First-principles data

| Formula | Symmetry | Case | Theory | Remark | Highest-frequency Γ mode without LO–TO splitting [cm⁻¹] |
|---|---|---|---|---|---|
| Bi1 In2 Sb1 Se4 | P2/m, no. 10 | ε_biax = +0.8% in the (001) plane | r2SCAN | without LO-TO splitting | 135 |